HSE03+SOC predicts that Au2InPd7Sn2 (Cm) (on the lattice of Au2AgPd7Sn2) has a theoretical VBM–CBM gap of 0.00 eV.